Computed values

| Compound | Symmetry | Functional | Calculated lowest direct bandgap [eV] |
|---|---|---|---|
| Mg3Zn2O5 | I4/mmm | HSE06 | 4.94 |